crystal, symmetry, case, method, result, experiment
B2 RuZr, Pm-3m, -, PBEsol, elastic stiffness constant C44 67.98 GPa; Poisson's ratio (Hill) 0.313; vL (polycrystal) 5.744 km s⁻¹; transverse sound velocity vt of the polycrystalline aggregate 2.996 km s⁻¹; θD^el 389.2 K, -
WMo2, Fmmm, +1% equibiaxial strain in (100), EAM (force field), mean atomic volume 16.0 Å3/atom, -
YTaO4, P-4m2, -, RPBE, hole effective mass mh* harmonically averaged over directions 1.413 m_0, -
WMo3C4, Pmm2, +2.4% biaxial strain in the (001) plane, LDA, N(E) within ~0.2 eV of EF 0.210 states/eV per atom, -
Ga7AlN8, Cm, -, r2SCAN, mean atomic volume 11.3 Å3/atom, -
SrSnTi2S6, P4/mmm, -, PBE, crystal density 3.798 g/cm³; average nearest-neighbour interatomic distance 2.575 angstrom; a-axis lattice constant 4.763 angstrom; unit-cell edge length c 9.526 angstrom; avg. NN distance at the S site (2 neighbors) 2.382 angstrom, -
AlB2-type HfB2, -, -, PET-OMAD-S (machine-learned potential), elastic stiffness constant C44 221.1 GPa; Poisson's ratio (Hill) 0.148; vL (polycrystal) 6.656 km s⁻¹; transverse sound velocity vt of the polycrystalline aggregate 4.279 km s⁻¹; θD^el 654.6 K, "Poisson's ratio = 0.12 (298 K), Debye temperature = 499 K (calorimetric, low-temperature heat capacity)"
ordered Sc0.5In0.5N, P4/mmm, -, PBE, E_form -0.72 eV atom⁻¹, -
TaSi2, I4/mmm, -, LDA, N(E) within ~0.2 eV of EF 0.275 states/eV per atom; average electron speed at the Fermi level 7.634 10⁵ m/s, -
Ta3AlC4, Cmmm, -, PBE, K0 294 GPa, -
Ag2InSn, Cmmm, -, PET-MAD-S 1.6 (machine-learned potential), E_form 0.07 eV atom⁻¹, -
InGaScAs3, I4mm, -, rev-vdW-DF2, N(E) within ~0.2 eV of EF 0.405 states/eV per atom, -